First-principles data

We ran LDA on a neutral Nb vacancy (next to 6 S) in NbSSe [P-6m2] (24-atom cell) and found that its density of states within about 0.4 eV of the Fermi level is 0.628 states/eV per atom.